Calculated properties

DFT (r2SCAN) gives HgPd₁₂Hf₃ in #123 a density of 13.14 g/cm³, an energy above competing phases of -2 meV/atom, a cohesive energy of 5.03 eV/atom and a states at Fermi level of 0.20 per eV per atom.

r2SCAN+rVV10 gives Zn₃IrSr₃ in #63 a density of 6.16 g/cm³, an energy above competing phases of 48 meV/atom, a cohesive energy of 2.87 eV/atom and a states at Fermi level of 0.46 per eV per atom.

r2SCAN+rVV10 gives La4Sn2O in I4/mmm a density of 6.48 g/cm³, an energy above competing phases of 40 meV/atom, a cohesive energy of 5.32 eV/atom and a states at Fermi level of 0.49 per eV per atom.

DFT (r2SCAN) predicts that quaternary Heusler SnRhCoMn in #216 has a density of 9.64 g/cm³, an energy above competing phases of 3 meV/atom, a cohesive energy of 4.53 eV/atom and a states at Fermi level of 0.30 per eV per atom.

r2SCAN+rVV10 gives Cu₅S₄ in #164 a density of 5.09 g/cm³, an energy above competing phases of 52 meV/atom, a cohesive energy of 3.89 eV/atom and a states at Fermi level of 0.24 per eV per atom.

DFT (PBEsol) predicts that Zr₂GeTe in #194 has a density of 7.26 g/cm³, an energy above competing phases of -1 meV/atom and a states at Fermi level of 0.28 per eV per atom.

DFT (r2SCAN) predicts that stannite-type GaZn₂CuSe₄ has a density of 5.41 g/cm³, an energy above competing phases of 4 meV/atom and a cohesive energy of 3.18 eV/atom.

DFT (r2SCAN) predicts that BaBS3 in P1 has a density of 3.15 g/cm³, an energy above competing phases of 43 meV/atom and a cohesive energy of 4.70 eV/atom.

HSEsol gives PdBe₂₆Se₂₇ in #216 a density of 4.48 g/cm³ and an energy above competing phases of 43 meV/atom.

r2SCAN+rVV10 predicts that perovskite VPrO₃ has a density of 6.74 g/cm³ and an energy above competing phases of -116 meV/atom. In the lab, it shows a density of 6.759 g/cm³ (perovskite, from unit-cell volume).

DFT (r2SCAN) predicts that InSiSe₃ in #148 has a density of 4.81 g/cm³, an energy above competing phases of -32 meV/atom and a cohesive energy of 3.55 eV/atom.

r2SCAN+rVV10 gives Ag2CdSnS4 in Pm a density of 4.90 g/cm³, an energy above competing phases of 74 meV/atom and a cohesive energy of 3.30 eV/atom. As measured, Ag2CdSnS4 (orthorhombic, Cmc21) has a density of 4.9521 g/cm³ (X-ray density).